Computed values

We ran HSE06 on ZrTiNbSb (I4/mmm) and found that its calculated E_gap is 0.00 eV.
When La2Mn3RhP4 (P-4m2) is calculated with PBEsol, the N(E) within ~0.4 eV of EF is 0.744 states/eV per atom.
When a neutral Ta-site vacancy (V_Ta) in TaMoS4 (P1) (36-atom supercell, referenced to the pure elements) is calculated with r2SCAN+D3(BJ), the defect formation energy is 7.41 eV.
We ran r2SCAN on a neutral Nb-site vacancy (V_Nb) in Ti2NbGe2 (P4/mbm) (calculated in a cell of 40 atoms) and found that its mean radial shift ⟨Δr⟩ of the defect's first neighbours (negative if inward) is -0.074 Å and its maximum displacement of a host atom from its unrelaxed position is 0.132 Å.
When a Pb dopant on a Li site (Pb_Li) (site 2 of 5) in Li4WO5 (P-1) (1/16 substitution) is calculated with AM05 (remark: doubtful: it includes the strain energy of another functional's geometry), the substitutional energy is 4.89 eV.
When MoAl2(001) (Cmcm) (t_film = 11.0 Å) is calculated with r2SCAN+D3(BJ), the N(E) within ~0.2 eV of EF is 0.560 states/eV per atom.
We ran PBEsol on MnRuRhSi (F-43m) and found that its N(E) within ~0.4 eV of EF is 0.519 states/eV per atom, its spin polarisation in the vicinity of the Fermi level is 88.48 % and its maximum site-projected spin moment is 3.253 μB.
We ran PBEsol on Cs2FeF6(11-20) (P-3m1) (t_film = 12.2 Å) and found that its total magnetic moment per atom is 0.44 μB/atom.
When BaSrTiSnO6 (F-43m) is calculated with SevenNet-l3i5 (machine-learned potential) (remark: doubtful: the cell and its end members may not have kept one structure), the excess enthalpy over a mechanical mixture of Fm-3m Ba2TiSnO6 and Fm-3m Sr2TiSnO6 is 5.082 meV per atom.
When Cd2HgTe3(010) (Imm2) (t_film = 13.8 Å) is calculated with r2SCAN, the surface formation energy is 0.26 J/m2.
When CsAgRuBr5Cl (P1) is calculated with PBEsol, the total magnetic moment per atom is 0.22 μB/atom.
We ran LDA on a Cd dopant on an In site (Cd_In) in UNi4In (F-43m) (1/4 substitution) (remark: doubtful) and found that its N(E) within ~0.4 eV of EF is 1.758 states/eV per atom and its total spin magnetic moment of the cell is 0.003 μB.